According to HSE12, a two-dimensional (2D) nanosheet of lead iodide (PbI<sub>2</sub>) (space group P3m1, no. 156) (2 layers thick) has an electron affinity of 3.56 eV.